Simulation summary

## cubic SrHfO3 (space group Pm-3m)
PBE+U results
cell volume per atom: 14.2 Å3/atom